Calculated properties

## Ni2IrZn8 [Cmmm, #65]
r2SCAN results
wavelength of the reflectance dip: 400 nm
reflectivity at the dip: 43 %

## Li2ZnGeF6 [R3, #146]
HSE06 results
calculated Eg: 5.3 eV

## K2PbCr2O8 [R-3m, #166]
r2SCAN results
modulus of rigidity (G): 19.9 GPa
Young's modulus: 52.1 GPa
Poisson's ratio: 0.31
volumetric mass density: 4.40 g/cm^3
bulk modulus (K): 45.8 GPa
elastic anisotropy (universal index): 0.17

## Sc3PSe2 [C2/m, #12]
r2SCAN results
interband part of Im ε(ω) at a photon energy of 0.5 eV: 33
interband part of Im ε(ω) at a photon energy of 0.75 eV: 16
interband part of Im ε(ω) at a photon energy of 1 eV: 17
interband part of Im ε(ω) at a photon energy of 1.25 eV: 8.9
interband part of Im ε(ω) at a photon energy of 1.5 eV: 5.1
interband part of Im ε(ω) at a photon energy of 2 eV: 3.3

## Sc3Ga3Al [C2/m]
r2SCAN results
11 component of the elastic stiffness tensor in Voigt notation: 157 GPa
12 component of the elastic stiffness tensor in Voigt notation: 63.1 GPa
13 component of the elastic stiffness tensor in Voigt notation: 42.6 GPa
22 component of the elastic stiffness tensor in Voigt notation: 139 GPa
23 component of the elastic stiffness tensor in Voigt notation: 62.3 GPa
33 component of the elastic stiffness tensor in Voigt notation: 147 GPa

## C12H18N4O [P-1]
r²SCAN+rVV10 shifted to the HSE06 gap results
direct-transition absorption onset at α = 1 × 10⁴ cm⁻¹: 5.83 eV
calculated E_onset − Eg: 0.06 eV
direct-transition absorption onset at α = 10 × 10⁴ cm⁻¹: 5.84 eV
α at 589 nm (direct transitions only): 0.00 per μm
theoretical maximum power conversion efficiency of a 0.5 μm thick solar cell from direct absorption: 0.0 %

## La6ScIn5 [P2/m, #10]
r2SCAN results
minimum La–La interatomic distance: 3.29 Å
first-neighbor distance r(La–In): 3.36 Å
first-neighbor distance r(Sc–In): 3.37 Å

## C14 CrBe2
r²SCAN shifted to the HSE06 gap results
n(0): 4.52
electronic contribution to the dielectric constant: 20.5
refractive index n (λ = 589 nm): 4.96
birefringence in the long-wavelength limit: 0.268
589 nm birefringence: 1.654
direct-transition absorption onset at α = 1 × 10⁴ cm⁻¹: 1.25 eV